Within r²SCAN+rVV10, ClF3 adsorbed on bare GaAs(110) (coverage 0.74 per nm², reacted: split into Cl (on As), F (on As) and 2 × F (on Ga), 3 Cl-F bonds opened) is found to have a net atomic (Bader) charge on the original adsorbate atoms of -2.75 e and a change in vacuum level on adsorption of 0.57 eV.

B2H6 on the bare Ta-terminated θ-TaN(0001) surface (coverage 1.12 per nm², reacted: split into BH (on Ta), 3 × H (on Ta) and BH2 (on Ta), 5 B-H bonds opened) was studied in r²SCAN+rVV10 (remark: the surface is metastable, as it has a lower form), where its net atomic (Bader) charge on the original adsorbate atoms equals -3.15 e and its work function change upon adsorption equals -0.29 eV.